scheelite-type CaMoO4 / rVV10 / me*: 2.66 m_0
Pb6SSe4Te (P3m1, #156), +2.4% biaxial strain in the (0001) plane, other dimensions held / GGA-PBEsol (remark: doubtful: the gap is so narrow that the bands may be inverted) / me*: 0.13 m_0
TiCl2 (Fmm2, #42), +1% biaxial strain in the (010) plane, other dimensions held / OFR2 (remark: doubtful) / me*: 1.26 m_0
C2H8N6NiS2 (P21/c, #14), at 4 GPa / rVV10 (remark: doubtful) / me*: 2.56 m_0
AgRhGeS4 (Imma, #74) / HSE / me*: 0.47 m_0
AlS (Pnnm, #58) / TASK / me*: 0.95 m_0
Ba2La2O5 (P21/c, #14) / LDA (remark: doubtful) / me*: 0.72 m_0
CsICl6 (R-3, #148) / r²SCAN (remark: doubtful) / me*: 1.33 m_0